## C [Fd-3m, #227], Mg–S defect pair (Mg_C–S_C), charge -1, spin 1/2, about Cs symmetry, nucleus: C with 3 C at 1.50 to 1.52 Å and 1 S at 1.84 Å, 1.84 Å from the atom with the most spin
HSE06 results
remark: this charge is never the stable one; probably depends on the cell's size
principal ¹³C hyperfine coupling constant of smallest magnitude: 173 MHz
intermediate-magnitude principal value of the ¹³C hyperfine tensor: 174 MHz
A(¹³C) principal value (largest in magnitude): 227 MHz
core spin-polarisation contribution to the ¹³C Fermi contact term: -18.7 MHz

## 3C-SiC [F-43m, #216], Si self-interstitial, 3C polytype, charge +3, spin 1/2, about C3v symmetry, nucleus: C with 4 Si at 1.82 to 1.90 Å, 3.65 Å from the atom with the most spin, mean of 3 alike
HSE06 results
remark: the cell is far too small for this state
principal ¹³C hyperfine coupling constant of smallest magnitude: 30.4 MHz
intermediate-magnitude principal value of the ¹³C hyperfine tensor: 30.4 MHz
A(¹³C) principal value (largest in magnitude): 30.6 MHz
core spin-polarisation contribution to the ¹³C Fermi contact term: 0.85 MHz